DFT results

Formula & Symmetry & Case & Functional & Remark & Result \\
\hline
monoclinic HfO$_2$ & - & $\mathrm{Ni_{i}}$, q = +1, S = 1/2, approximately C$_i$ symmetry & PBEsol on HSE06 geometries & - & total hafnium spin population -0.01 electrons; total nickel spin population 0.80 electrons; total oxygen spin population 0.22 electrons \\
CaPdAl & Pbcm & r2SCAN structure, axes c < a < b & HSE06 + Boltzmann transport with a constant mean free path & the same calculation in r2SCAN missed its lab check; so anisotropic that a polycrystal's value can lie far from the mean & Hall carrier concentration n$_H$ at 295 K (from the magnitude of the mean R$_H$) 1.02 ×10²² cm⁻³; Hall mobility at 295 K normalized to a 1 nm mean free path 2.87 cm² V⁻¹ s⁻¹ \\
gas-phase reaction [InH2F]2 → 2 InH2F & - & - & ωB97M(2)//PBE0-D3(BJ) & not checked against measurements & dissociation enthalpy ΔH at 298 K 194.3 kJ/mol \\
gas-phase dissociative electron attachment e⁻ + GaCl(OMe) → GaCl + OCH3⁻ & - & - & B2GP-PLYP-D3(BJ)//ωB97X-D3(BJ) & not checked against measurements & E$_{th}$ (thermochemical, 0 K) 0.03 eV \\
the gas-phase dissociative electron attachment e⁻ + RuOCl → RuCl⁻ + O & - & - & r2SCAN-D4//ωB97X-D3(BJ) & not checked against measurements; a ground state's spin is unsure & E$_{th}$ (thermochemical, 0 K) 3.69 eV \\
bare Mo(110) compared with AlN(0001) terminated on its top Al atoms by NH$_2$ (three sites in four) and NH$_3$ (one site in four) & - & initial uptake of dicarbonyl(methylcyclopentadienyl)(nitrosyl)molybdenum with no inhibitor, at 10 Pa precursor & transition-state theory on r2SCAN+rVV10 (no better than guessing on published processes) & this method missed its lab check on sticking probabilities; first steps on ideal surfaces, not a film's selectivity; this approach missed its lab check on selectivity; uptake on Mo(110) may be too high & base-10 logarithm of the uptake rate on Mo(110) relative to AlN at 150 °C 17.9; base-10 logarithm of the uptake rate on Mo(110) relative to AlN at 250 °C 15.5; base-10 logarithm of the uptake rate on Mo(110) relative to AlN at 350 °C 13.8 \\
amorphous SiO2 with 4.1 OH per nm² & - & reaction O-H* + MoCp2H2 → O-MoH2(C5H5)* + CpH (MoCp2H2 = bis(cyclopentadienyl)dihydridomolybdenum), 1.45 nm² cell & rev-vdW-DF2//r2SCAN+rVV10 & r2SCAN+rVV10 missed its lab check on barriers; one patch of a glass that a learned potential made; the reference surface relaxed to a lower form; the slab has a lower form & TS energy relative to separated reactants 0.01 eV \\
wurtzite GaN & P63mc & Al on Ga's site next to interstitial N, charge 0, spin 1/2, about C1 symmetry, nucleus: N with 1 N at 1.36 Å, 2 Ga at 1.89 to 1.95 Å and 1 Al at 2.15 Å, part of the defect, 1.36 Å from the atom with the most spin & r2SCAN on HSE06 geometries & - & ¹⁴N nuclear quadrupole coupling constant -4.34 MHz; Voronoi spin population of the atom 0.255 electrons \\
atomic Cl adsorbed on Al-terminated θ-CuAl2(001) & - & - & RPBE//rev-vdW-DF2 & the same calculation in rev-vdW-DF2 missed its lab check & adsorption energy E$_{ads}$ (negative = bound) -3.58 eV; formation energy referenced to gas-phase HCl and H$_2$ -1.38 eV \\
gaseous PdBr2 & - & name: palladium dibromide & ωB97X-D3(BJ) & - & zero-point energy E$_{ZP}$ 0.042 eV \\
the reaction Rh(acac)(CO)2* → Rh(CO)2* + acac* on Rh(111) precovered with 10.2 H per nm² & - & 1.57 nm² cell, acac: acetylacetonate & RPBE//rev-vdW-DF2 & the barrier may be too high, as the path starts above the reactants' lowest state & activation energy from the adsorbed reactant 1.53 eV; apparent activation energy relative to the gas-phase reactant 1.13 eV; E$_{TS}$(covered) − E$_{TS}$(clean), both relative to the gas phase 0.90 eV \\
the reaction TaNF* → TaN* + F* on N-terminated ε-TaN(10-11) & - & - & harmonic transition-state theory on r2SCAN+rVV10//rev-vdW-DF2 & the same calculation in rev-vdW-DF2 missed its lab check on barriers & log10(k$_1$/s⁻¹), forward step, T = 200 °C 1.8; log10(k$_1$/s⁻¹), forward step, T = 300 °C 3.7; log10(k$_1$/s⁻¹), forward step, T = 400 °C 5.0; 300 °C reverse rate constant per site at unit coverages, log10(k/s⁻¹) 6.7 \\